Calculated properties

DFT-PBEsol predicts that a calcium atom occupying a silver lattice site (Ca(Ag)) (site 4 of 4) in Ag4HgGe2S7 (space group #9) (1 of 8 replaced) has a substitution energy of -2.66 eV.

SOGGA gives a neutral Hf-on-Sn antisite (site 1 of 2) in a sheet of HfNbSn2S8 (36-atom cell) a workfunction of 5.63 eV.